Simulation summary

Within r2SCAN meta-GGA, Mn4ZrSi2 [P4_2/mnm, no. 136] is found to have a real part ε_1 of the complex permittivity for 633 nm light of 1.9 and an imaginary permittivity ε″ at 633 nm of 20.

Within r2SCAN meta-GGA, GaRu4Sc3 [P4/mmm, no. 123] is found to have a DOS at E_F of 0.89 per eV per atom.